Simulation summary

isolated slab of 6 cation layers cleaved from bulk rutile TiO2 (P42/mnm) along the (110) plane, p(2×1), clean surfaces, 1 Hf on Ti sites per 38 Å², dopants in the top cation layer by r²SCAN+rVV10 (remark: not checked against measurements) => solution energy (taking up monoclinic HfO2 and giving off rutile TiO2) 0.698 eV per Hf, change in vacuum-level offset upon doping (face nearer the dopants minus far face) 0.22 eV